First-principles data

Sc₂MnPt₉ (P4/mmm)
functional: PBEsol
magnetic moment per atom: 0.33 μB/atom

Zr₆TiV₃Ag₂ (Cmcm)
functional: r2SCAN
remark: not the ground state; doubtful
magnetic moment per atom: 0.32 μB/atom

SrFeCr₂O₈ (P-3m1), uniaxially strained by +1% along [11-20]
functional: HSE12s
magnetic moment per atom: 0.33 μB/atom

V2FeCu5 (P-4m2)
functional: PBEsol
magnetic moment per atom: 0.09 μB/atom

UGe2 (Cmmm)
functional: SOGGA11
magnetic moment per atom: 0.47 μB/atom
experimental value: saturation moment per atom 0.467 μB

BaCo6As2 (P4/mmm)
functional: BEEF-vdW
magnetic moment per atom: 0.97 μB/atom

Fe₇Co (Fm-3m)
functional: rVV10
magnetic moment per atom: 2.44 μB/atom

VSnSe₄ (C2/m)
functional: N12
magnetic moment per atom: 0.10 μB/atom